We ran HSE06 on trigonal GeMo2Si3N8 [P3m1, no. 156] and found that its computed least direct gap is 2.13 eV.

We ran HSE06 on cubic Cs2CuSbCl6 and found that its computed least direct gap is 2.98 eV, its density is 3.82 g/cm³ and its energy above competing phases is 43 meV/atom.

When orthorhombic K2CuNbSe4 [Fddd, no. 70] is calculated with r²SCAN+rVV10, the density is 4.03 g/cm³, the energy above competing phases is 8 meV/atom and the cohesive energy is 4.02 eV/atom.

When orthorhombic Cs2TaSbTe2 [Cmcm, no. 63] is calculated with PBE, the computed least direct gap is 1.12 eV.

We ran r2SCAN on orthorhombic SrRuO4 [Cmc2_1, no. 36] and found that its formation energy is -1.77 eV per atom.

When hexagonal VWN2 [P6_3/mmc, no. 194] is calculated with r2SCAN, the formation energy is -0.89 eV per atom.

We ran r²SCAN+rVV10 on Ca3LaSb3 [R3c] and found that its density is 4.78 g/cm³, its energy above competing phases is -34 meV/atom and its cohesive energy is 4.07 eV/atom.

We ran r²SCAN+rVV10, at 0 K, by one route on monoclinic SrBe(OH)4 [C2, no. 5] and found that its spontaneous polarisation is 60.4 μC/cm².

We ran r²SCAN+rVV10 on triclinic Na2Si5B50O18 [P1, no. 1] and found that its computed least direct gap is 0.67 eV.

We ran HSE06 on monoclinic Lu2NCl3 [P2_1/m, no. 11] and found that its formation energy is -2.19 eV per atom.

We ran r2SCAN on tetragonal NaLaBe4N4 [I422, no. 97] and found that its volume is 11.1 Å³ per atom.

We ran r²SCAN+rVV10 on tetragonal KFeI4 [P4/nbm, no. 125] and found that its largest atomic moment is 3.70 μB, its magnetisation is 0.00 T and its lead of parallel spins over the best other order is -34.7 meV per magnetic atom.

When orthorhombic MnFeGe [Pnma, no. 62] is calculated with r2SCAN, the formation energy is -0.16 eV per atom.

We ran r2SCAN on monoclinic SrGeOsO5 [C2/c, no. 15] and found that its spin polarisation of a current along its best direction is 0.0 %, its largest altermagnetic splitting is 0.00 eV, its mean altermagnetic splitting is 0.000 eV and its lead of the best altermagnetic order over the best other is -1.4 meV per magnetic atom.

We ran r²SCAN+rVV10 on trigonal Sn2Mo3O8 [P3m1, no. 156] and found that its computed band gap is 1.08 eV.

When BeBO2F [Cc] is calculated with PBE, the density is 2.64 g/cm³ and the cohesive energy is 6.18 eV/atom.

We ran r²SCAN+U on RbKFe4O8 [P312] and found that its volume is 16.9 Å³ per atom.

We ran HSE06 on SrPa2O6 [C2/c] and found that its computed least direct gap is 4.71 eV and its density is 8.86 g/cm³.

When orthorhombic GdTi3Bi4 [Fmmm, no. 69] is calculated with r2SCAN, the net magnetic moment is 0.90 μB per atom.

We ran r²SCAN+rVV10 on Tl4Hg3O4 [P2/m] and found that its volume is 22.3 Å³ per atom.

We ran HSE06 on rhombohedral RbInSe2 [R-3m, no. 166] and found that its computed band gap is 1.96 eV.

We ran HSE06 on monoclinic LuNiO3 and found that its computed band gap is 1.82 eV.

When cubic KSr3GeCl3 [I4_132, no. 214] is calculated with HSEsol, the volume is 30.9 Å³ per atom.

When monoclinic Na5Fe6Ge2As4 [Cm, no. 8] is calculated with r2SCAN, the formation energy is -0.23 eV per atom.

When tetragonal CsSrF3 [P4/mbm, no. 127] is calculated with r2SCAN, the density is 4.30 g/cm³, the energy above competing phases is 16 meV/atom and the cohesive energy is 4.69 eV/atom.

When rhombohedral Sr3Lu2O6 [R-3c, no. 167] is calculated with r2SCAN, the density is 6.96 g/cm³, the energy above competing phases is 88 meV/atom and the cohesive energy is 6.13 eV/atom.

We ran HSE06 on rhombohedral LiScS2 [R-3m, no. 166] and found that its computed band gap is 2.52 eV.

When orthorhombic CdGa4Sb4Te [Imm2, no. 44] is calculated with r2SCAN, the density is 5.56 g/cm³, the energy above competing phases is 31 meV/atom and the cohesive energy is 2.76 eV/atom.

We ran HSE06 on monoclinic Pd3SeS3Cl2 [Cm, no. 8] and found that its computed band gap is 1.26 eV.

We ran r2SCAN on tetragonal ThMnNiGe2 [P4_2/mmc, no. 131] and found that its volume is 17.7 Å³ per atom.

When Eu3Ge4 [Immm] is calculated with PBE, the net magnetic moment is 1.08 μB per atom.

We ran r²SCAN+U on trigonal CoPd2Cl6 [P-31m, no. 162] and found that its largest atomic moment is 2.68 μB, its magnetisation is 0.00 T and its lead of parallel spins over the best other order is -3 meV per magnetic atom.